{"compound": "LiCuGa2S4", "space_group": "I-42m", "system": "neutral Cu-on-Li antisite defect, 32-atom supercell, referenced to the pure elements", "method": "DFT (PBEsol)", "energy of formation [eV]": 1.65}
{"compound": "(11-20)-oriented delta-tungsten mononitride surface", "system": "14.4 Å thin film", "method": "DFT (PBE)", "mean NN distance [Å]": 2.163, "distance between the top and bottom atomic planes of the slab [Å]": 12.78, "minimum interatomic distance [Å]": 2.108}